Calculated properties

DD-RSH-CAM predicts that a Br(O) center in B-niobium pentoxide (site 4e (2 × Nb, mean bond length 1.93 Å)) has a distance between Br and its nearest neighbor O in the +7 charge state of 1.65 angstrom, a Br displacement from the ideal lattice site, charge state +7 of 2.23 angstrom, a distance between Br and its nearest neighbor Nb in the +1 charge state of 2.54 angstrom, a Br displacement from the ideal lattice site, charge state +1 of 0.63 angstrom, a distance between Br and its nearest neighbor Nb in the 0 charge state of 2.51 angstrom and a Br displacement from the ideal lattice site, charge state 0 of 0.68 angstrom.
HISS predicts that Ge on Si's site near the interface of pseudomorphic Si0.75Ge0.25 on Si(001) (7.5 Å into the Si from interface 1, at a site bonded to 4 Si, Fermi level at the VBM of Si0.75Ge0.25, against Ge and Si) (remark: one site in one model; not checked against measurements) has an E_f (q = 0) of 0.01 eV.
DD-RSH-CAM predicts that a W(In) center in InAl3P4 (P-43m, no. 215) (atomically ordered alloy) (remark: spin-orbit coupling matters here, and is left out; less sure for a partly filled d or f shell) has an E(1+/0) - E_VBM of 1.60 eV, an E_CBM - E(1+/0) of 0.95 eV, an E(0/1-) - E_VBM of 2.13 eV and an E_CBM - E(0/1-) of 0.41 eV.
r2SCAN gives an O atom (bonded to 3 Ga; 3.39 Å from the defect) at interstitial H (charge +1; as a hydroxyl; nearest metals Ga at 2.6 Å, Ga at 2.6 Å, Ga at 2.7 Å, Ga at 3.1 Å and In at 3.3 Å) in amorphous In-Ga oxide (In:Ga = 1:2) (remark: such values missed their lab check; a learned potential made the glass; includes a lasting rearrangement of the glass) a ¹⁷O quadrupole coupling C_Q (eQV_zz/h) of 5.53 MHz and a quadrupole asymmetry parameter η of 0.59.
rev-vdW-DF2 gives an ordered monolayer of the thiol C11H25NS (R-SH → RS* + ½ H2, R = 11-aminoundecyl) on bare Ir(111) substrate (4.49 molecules per square nanometre, with 2 in the computational cell) (remark: this kind of calculation missed its lab check) a monolayer height, measured from the uncoated surface's highest atom to the molecules' highest atom with H omitted of 13.8 angstrom.
r2SCAN-D4/SMD//B3LYP-D4 gives the aqueous cleavage of the Si-Cl bond of Si(SiH3)3-Cl (a cluster model of silicon after a halogen's etch) by F⁻ (1 further explicit water, etchant at 1 mol/L, associative path) (remark: this method missed its lab check; the change with temperature is unreliable; rough, as its top isn't a saddle; with so few waters the barrier may be far off) a per-bond log10 TST rate (rate in s⁻¹) for 1 M etchant at T = 80 °C of 8.5.
r2SCAN gives P63mc ZnO containing 2.6×10²¹ cm⁻³ of Hf_Zn substitutional defects (6.25% of Zn sites) (non-SOC calculation, ordered array of charge-neutral dopants, undoped r2SCAN cell parameters, dopant point group 3m) (remark: not checked against measurements; another form is close in energy, and other methods may prefer it) a change in energy with doping of the lowest level arising from valence band edge splitting of -0.555 eV, a share of the valence-band-edge spectral weight in the lowest split level of 8 %, a valence band edge shift due to doping (second split component from the bottom) of 0.002 eV and a spectral weight carried by the second-lowest component of the split valence band maximum of 64 %.
r2SCAN gives an O vacancy complexed with added fluorine near the interface of an Al2O3 film with its Ge(001) substrate (in amorphous Al2O3, 0.4 Å from interface 1, where the upper (001) face of Ge meets Al2O3) (remark: one site in one model; includes a wider rearrangement of the stack; not checked against measurements) a ΔE_pass (molecular F2 reference, E_F at Ge midgap, negative if exothermic) of -3.80 eV and an E(products) − E(reactants) for passivation by HF yielding 1/2 H2, with ε_F at germanium midgap of -0.99 eV.
a mean-field microkinetic model on rev-vdW-DF2 (worse than guessing on published processes) predicts that thermal ALD of NiAl on Al-terminated NiAl(100) from Ni(CH2CHCH2)2, then AlH3(N(CH3)3) (doses: 10 Pa for 2 s then 100 Pa for 10 s, with 5 s purges) (remark: this model missed its lab check; growth from the precursor alone may be false; the model has no sink for the precursor's carbon, so any that stays limits growth; saturation is unsure, as dense layers rebuild the surface; by-products leave only because the model's crowding weakens their binding; the cycles deposit an excess of the co-reactant's metal, off the film's composition, with solid AlN favoured) has a net Al growth per cycle at 300 °C of 5.1e+06 atoms/nm² and a net Ni growth per cycle at 300 °C of 2.2 atoms/nm².
CCSD(T)//ωB97X-D3(BJ) gives the gas-phase ion-pair formation e⁻ + ZrF3(NMe2) → ZrF2(NMe2)⁺ + F⁻ + e⁻ (remark: not checked against measurements) a thermochemical threshold at 0 K of 10.02 eV.
r2SCAN gives an extra Rh atom in phosphosilicate glass with one P to eight Si (for q = +1, averaged over cells with only the lowest-energy site of each counted) (remark: this method missed its lab check; the glass is a bond-switching model) a nearest-neighbor distance of Rh of 2.19 angstrom.
RPBE on rescaled r2SCAN geometries gives an unsupported (100) film with a thickness of 0.49 nm, made of platinum dialuminide (Fm-3m, no. 225) (3-layer slab, Al-terminated on both sides) (remark: not checked against measurements) a formation energy per atom relative to the bulk compound at 0 K (chemical potential of excess atoms taken from aluminum metal) of 0.561 eV/atom and a 0 K surface excess energy per nominal area with a metallic Al reservoir for off-stoichiometric atoms of 1.26 J/m².